methyl-terminated amorphous SiO₂ with residual OH (2.8 Si-CH₃ and 1.4 OH per nm²), a model of SiOCH, bis(ethylcyclopentadienyl)ruthenium adsorbed on a full inhibitor layer of 1,3-diisopropylimidazol-2-ylidene (bound by IiPr + H* → C9H17N2*; 0.7 per nm²), lateral cell area: 1.45 nm² by optB88-vdW//r²SCAN+rVV10 (remark: not checked against measurements; one patch of a glass that a learned potential made; the slab may have a lower form) → molecular adsorption energy (negative if bound) -1.07 eV
amorphous Si₃N₄ surface with 4.3 NH₂ nm⁻² and 4.3 NH nm⁻², bis(ethylcyclopentadienyl)ruthenium adsorbed on a full inhibitor layer of CF3COOH (bound by CF3COOH + NH2* → C2O2F3* + NH3; 3.4 per nm²), lateral cell area: 1.16 nm² by HSE06-D3(BJ)//r²SCAN+rVV10 (remark: not checked against measurements; one patch of a glass that a learned potential made; the slab has a lower form) → molecular adsorption energy (negative if bound) -0.58 eV
bare Ru(0001), (2,4-dimethylpentadienyl)(ethylcyclopentadienyl)ruthenium adsorbed on a full inhibitor layer of butylphosphonic acid (bound by BuPO3H2 → PC4H10O3* + ½ H2; 5.7 per nm²), less one molecule per cell,, 1.57 nm² cell by r²SCAN+rVV10 (remark: not checked against measurements; the reference layer relaxed to a lower form) → molecular adsorption energy (negative if bound) -0.58 eV